Simulation summary

Ti2CN (I41/amd), vacancy-mediated calcium diffusion on the titanium sublattice, an ordered alloy by optB86b-vdW on r²SCAN geometries (remark: not checked against measurements; activation energies built on it missed their lab check) -> migration energy for three-dimensional diffusion 4.37 eV, highest transition-state energy among the impurity hops, referenced to the ground-state impurity–vacancy complex 3.59 eV
hafnium carbide (Fm-3m), tungsten diffusion by exchange with a vacancy, on Hf's site, paired with a vacancy of Hf by PBEsol on r²SCAN geometries (remark: not checked against measurements; a lower path may be missing; activation energies built on it missed their lab check) -> migration energy for three-dimensional diffusion 6.16 eV, highest transition-state energy among the impurity hops, referenced to the ground-state impurity–vacancy complex 6.16 eV
tantalum nitride (P-6m2), cadmium diffusion by exchange with a vacancy, on N's site, paired with a vacancy of N by PBEsol on r²SCAN geometries (remark: not checked against measurements; a structure wasn't relaxed in its final electronic state; activation energies built on it missed their lab check) -> Em in the (001) plane 3.41 eV, upper-bound activation energy for migration in three dimensions 4.46 eV, highest transition-state energy among the impurity hops, referenced to the ground-state impurity–vacancy complex 1.47 eV
diffusion of the pair of substitutional Zn and a vacancy on Ru sites along the Σ5 (310)[001] symmetric tilt grain boundary in CsCl-type RuAl by RPBE (remark: not checked against measurements) -> diffusion barrier along [001] 1.60 eV
molybdenum monocarbide (P-6m2), Mg(i) migration by PBEsol on r²SCAN geometries (remark: not checked against measurements) -> Em in the (001) plane 1.26 eV, upper-bound activation energy for migration in three dimensions 3.77 eV, formation energy of the highest transition state for Mg migration, referenced to bulk Mg 9.40 eV
diffusion of the pair of substitutional Sn and a vacancy on Cu sites along the (112)[1-10] symmetric tilt grain boundary in θ-CuAl2 by DFT (PBEsol) (remark: not checked against measurements; the defect's lowest form includes an antisite, and might come apart; a path might leave an antisite behind; a lower path may exist) -> diffusion barrier along [1-10] 2.17 eV, diffusion barrier along [11-1] 2.17 eV, minimum migration barrier over directions, relative to the bulk value 0.72 eV, migration barrier in the easiest direction minus the bulk's, plus the segregation energy 0.00 eV
diffusion of the Si self-interstitial along the coincidence interface of B20 CoSi(001) with Ti(0001), matched at 6:15 surface cells, rotated by 0°, Ti strained by 3.4% and -0.5% by DFT (PBEsol) (remark: the same calculation in r2SCAN missed its lab check; an idealized interface; metastable, as the host can rebuild around the defect; not relaxed in its magnetic state; the interface was relaxed in a higher electronic state) -> diffusion barrier along [010] 2.94 eV
RuTi (Pm-3m), Rh migration by the vacancy mechanism, on Ru's site, paired with a vacancy of Ru by RPBE on r²SCAN geometries (remark: not checked against measurements; an upper bound; activation energies built on it missed their lab check) -> migration energy for three-dimensional diffusion 3.92 eV, highest transition-state energy among the impurity hops, referenced to the ground-state impurity–vacancy complex 3.73 eV
hafnium nitride (Fm-3m), rhodium diffusion by exchange with a vacancy, on N's site, paired with a vacancy of N by optB86b-vdW on r²SCAN geometries (remark: not checked against measurements; activation energies built on it missed their lab check) -> migration energy for three-dimensional diffusion 3.32 eV, highest transition-state energy among the impurity hops, referenced to the ground-state impurity–vacancy complex 2.54 eV
Ni2Al3 (P-3m1), tantalum diffusion by exchange with a vacancy, on Al's site, paired with a vacancy of Al by optB86b-vdW on r²SCAN geometries (remark: not checked against measurements; activation energies built on it missed their lab check) -> Em in the (001) plane 0.86 eV, upper-bound activation energy for migration in three dimensions 1.00 eV, highest transition-state energy among the impurity hops, referenced to the ground-state impurity–vacancy complex 0.86 eV
Si vacancy on Si/Ti-terminated C54 TiSi2(100), ideal cut, with a the shortest axis and c the longest by DFT (PBEsol) (remark: the same calculation in r2SCAN missed its lab check on pure metals' adatoms; its lowest form is Si vacancy plus Si on Ti's site plus Ti on Si's site; a lower path may exist; may depend on the cell's size; this ideal face wouldn't be stable in equilibrium) -> Em (⊥ [0-11]) 1.27 eV, energy difference ΔE (saddle point minus unreconstructed defect) for the path across [0-11] 0.94 eV
OsAl (Pm-3m), Rh migration by the vacancy mechanism, on Os's site, paired with a vacancy of Os by optB86b-vdW on r²SCAN geometries (remark: not checked against measurements; activation energies built on it missed their lab check) -> migration energy for three-dimensional diffusion 2.90 eV, highest transition-state energy among the impurity hops, referenced to the ground-state impurity–vacancy complex 2.40 eV
titanium monosilicide (Pnma), silver diffusion by exchange with a vacancy, on Si's site, paired with a vacancy of Si, axes b < c < a by RPBE on r²SCAN geometries (remark: not checked against measurements; an upper bound; activation energies built on it missed their lab check) -> diffusion barrier along [100] 2.79 eV, upper-bound activation energy for migration in three dimensions 2.80 eV, highest transition-state energy among the impurity hops, referenced to the ground-state impurity–vacancy complex 2.31 eV
disilicon dinitride oxide (Cmc21), K(i) migration, path: the lowest for long-range travel along one line, charge +1 by HSE06 hybrid DFT (remark: not checked against measurements) -> migration barrier 0.88 eV, volume of migration, defined as +∂Em/∂p 1.5 Å³, slope of migration energy vs. tensile biaxial strain in the (001) plane -33 meV/%, change in migration barrier per unit tensile strain, uniaxial stress along [100] 18 meV/%
migration of C interstitials along the (110) twin boundary in NiSi with the MnP structure by RPBE (remark: not checked against measurements) -> diffusion barrier along [001] 1.20 eV, diffusion barrier along [1-10] 1.20 eV, minimum migration barrier over directions, relative to the bulk value 0.30 eV, migration barrier in the easiest direction minus the bulk's, plus the segregation energy -0.36 eV
osmium (P63/mmc), yttrium diffusion by exchange with a vacancy, on Os's site, paired with a vacancy of Os by optB86b-vdW on r²SCAN geometries (remark: not checked against measurements) -> Em in the (001) plane 2.97 eV, upper-bound activation energy for migration in three dimensions 3.13 eV, highest transition-state energy among the impurity hops, referenced to the ground-state impurity–vacancy complex 0.84 eV, solute–vacancy binding enthalpy at 0 K (positive when the pair is bound) 0.90 eV
argutite (germanium dioxide), interstitial vanadium diffusion, path: the lowest for long-range travel along one line, charge +2 by DFT (PBEsol) (remark: not checked against measurements) -> migration barrier 1.07 eV, volume of migration, defined as +∂Em/∂p 6.5 Å³
diffusion of the pair of substitutional Cl and a vacancy on Si sites along the Σ11 (113)[1-10] symmetric tilt grain boundary in fluorite CoSi2 by DFT (PBEsol) (remark: not checked against measurements; a lower path may exist) -> diffusion barrier along [1-10] 2.14 eV, diffusion barrier along [33-2] 2.31 eV, minimum migration barrier over directions, relative to the bulk value 0.41 eV, migration barrier in the easiest direction minus the bulk's, plus the segregation energy -1.80 eV
ZrSiO4 (I41/amd), Au migration by the interstitial mechanism, path: the lowest for long-range travel along one line, charge -1 by r2SCAN meta-GGA (remark: not checked against measurements) -> migration barrier 0.30 eV
IrAl (Pm-3m), silver diffusion by exchange with a vacancy, on Al's site, paired with a vacancy of Al by optB86b-vdW on r²SCAN geometries (remark: not checked against measurements; activation energies built on it missed their lab check) -> migration energy for three-dimensional diffusion 2.47 eV, highest transition-state energy among the impurity hops, referenced to the ground-state impurity–vacancy complex 2.47 eV
titanium diboride (P6/mmm), Li(i) migration by RPBE on r²SCAN geometries (remark: not checked against measurements) -> Em in the (001) plane 0.35 eV, migration energy for three-dimensional diffusion 1.72 eV
ruthenium monosilicide (Pm-3m), zinc diffusion by exchange with a vacancy, on Si's site, paired with a vacancy of Si by optB86b-vdW on r²SCAN geometries (remark: not checked against measurements; activation energies built on it missed their lab check) -> migration energy for three-dimensional diffusion 1.79 eV, highest transition-state energy among the impurity hops, referenced to the ground-state impurity–vacancy complex 1.79 eV
nickel monoaluminide (Pm-3m), vanadium diffusion by exchange with a vacancy, on Ni's site, paired with a vacancy of Ni by RPBE on r²SCAN geometries (remark: not checked against measurements; an upper bound; activation energies built on it missed their lab check) -> migration energy for three-dimensional diffusion 2.49 eV, highest transition-state energy among the impurity hops, referenced to the ground-state impurity–vacancy complex 2.13 eV
dititanium nitride (P42/mnm), iridium diffusion by exchange with a vacancy, on Ti's site, paired with a vacancy of Ti by optB86b-vdW on r²SCAN geometries (remark: not checked against measurements; activation energies built on it missed their lab check) -> Em in the (001) plane 2.22 eV, upper-bound activation energy for migration in three dimensions 2.25 eV, highest transition-state energy among the impurity hops, referenced to the ground-state impurity–vacancy complex 2.17 eV
diffusion of the Si self-interstitial along the coincidence interface of Si-terminated NiSi2(111) with Ti-terminated TiN(111), matched at 7:12 surface cells, rotated by 10.9°, TiN strained by -2.8% and -2.8% by DFT (PBEsol) (remark: the same calculation in r2SCAN missed its lab check; an idealized interface; a path might leave an antisite behind) -> diffusion barrier along [-101] 1.71 eV, diffusion barrier along [1-21] 1.71 eV
diffusion of the pair of substitutional Al and a vacancy on Si sites along the Σ3 (111)[1-10] symmetric tilt grain boundary in fluorite NiSi2 by RPBE (remark: not checked against measurements) -> diffusion barrier along [1-10] 1.35 eV, diffusion barrier along [11-2] 1.35 eV, minimum migration barrier over directions, relative to the bulk value 0.09 eV, migration barrier in the easiest direction minus the bulk's, plus the segregation energy 0.97 eV
Ti (P63/mmc), Ni migration by the interstitial mechanism by optB86b-vdW on r²SCAN geometries (remark: not checked against measurements; activation energies built on it missed their lab check) -> diffusion barrier along [001] 0.13 eV
diniobium nitride (P-31m), Pt(i) migration by RPBE on r²SCAN geometries (remark: not checked against measurements; a lower, disordered structure isn't counted) -> Em in the (001) plane 0.88 eV, migration energy for three-dimensional diffusion 1.72 eV, formation energy of the highest transition state for Pt migration, referenced to bulk Pt 6.32 eV
diffusion of the interstitial H along the Σ3 (112)[1-10] symmetric tilt grain boundary in L12 Al3Sc by DFT (PBEsol) (remark: not checked against measurements) -> diffusion barrier along [1-10] 0.52 eV, diffusion barrier along [11-1] 0.69 eV, minimum migration barrier over directions, relative to the bulk value 0.32 eV, migration barrier in the easiest direction minus the bulk's, plus the segregation energy -0.37 eV
diffusion of the pair of substitutional Al and a vacancy on Ti sites along the Σ5 (210)[001] symmetric tilt grain boundary in rock-salt TiN by r2SCAN meta-GGA (remark: not checked against measurements) -> diffusion barrier along [001] 3.57 eV, diffusion barrier along [1-20] 3.68 eV, minimum migration barrier over directions, relative to the bulk value -0.24 eV, migration barrier in the easiest direction minus the bulk's, plus the segregation energy -0.88 eV
tantalum carbide (Fm-3m), potassium diffusion by exchange with a vacancy, on Ta's site, paired with a vacancy of Ta by r2SCAN meta-GGA (remark: not checked against measurements; activation energies built on it missed their lab check) -> migration energy for three-dimensional diffusion 5.22 eV, highest transition-state energy among the impurity hops, referenced to the ground-state impurity–vacancy complex 3.03 eV
TiAl3 (I4/mmm), Bi migration by the vacancy mechanism, on Al's site, paired with a vacancy of Al by PBEsol on r²SCAN geometries (remark: not checked against measurements; an upper bound; activation energies built on it missed their lab check) -> Em in the (001) plane 0.91 eV, upper-bound activation energy for migration in three dimensions 1.68 eV, highest transition-state energy among the impurity hops, referenced to the ground-state impurity–vacancy complex 0.49 eV